CuPt-ordered GaAlAs2 [R3m], O incorporated on the As sublattice (O_As), site 3a at 0 0 0.12 | r²SCAN with HSE06 band edges (remark: further charges may be stable) | zero phonon line (hole capture at charge -1) 1.07 eV | relaxation energy (hole capture at charge -1) 0.66 eV | mean phonon energy (hole capture at charge -1) 13 meV | lower bound on the Huang Rhys factor (hole capture at charge -1) 52.2 | classical barrier to nonradiative capture (hole capture at charge -1) 0.06 eV
alpha-NaFeO2-type SrHfN2, La incorporated on the Sr sublattice (La_Sr) | r²SCAN with HSE06 band edges (remark: Its formation energy is below zero at every Fermi level, so either the crystal takes up this defect in bulk, or a competing phase that would limit it isn't listed) | transition level above valence band (+1/0) 1.19 eV | transition level below conduction band (+1/0) 0.00 eV
YSbS3 [P21/m], Y vacancy | r²SCAN+rVV10 with HSE06 band edges (remark: further charges may be stable) | transition level above valence band (+3/+1) 0.15 eV | transition level below conduction band (+3/+1) 1.23 eV | transition level above valence band (+1/-1) 0.31 eV | transition level below conduction band (+1/-1) 1.07 eV | transition level above valence band (-1/-3) 0.36 eV | transition level below conduction band (-1/-3) 1.02 eV
monoclinic GaAlO3 [C2/m], Mg incorporated on the Al sublattice (Mg_Al), in the growth that favours it most | r²SCAN with HSE06 band edges (remark: further charges may be stable) | formation energy with Fermi level in mid gap 0.67 eV
rhombohedral AgBiSe2 [R-3m] | r2SCAN | energy of formation -0.32 eV per atom [expt.: AgBiSe2 (P-3m1): formation enthalpy = -94.1 kJ/mol (298 K, EMF)]
double perovskite Sr2NiUO6, (010) face, top layer half a layer of O, then half a layer of O and Sr | r²SCAN+U | filled surface states above valence top 0.31 eV | tensile surface stress averaged over directions -0.3 N/m
beta-Ca3Al2N4, (101) face, top layer Al, then N | r2SCAN | surface energy 1.17 J/m²
VRuAs [F-43m], Si on As's site, in the growth that favours it most | r²SCAN with HSE06 band edges | formation energy with Fermi level at valence band top (charge 0) 1.80 eV | formation energy with Fermi level at valence band top (charge -1) 1.81 eV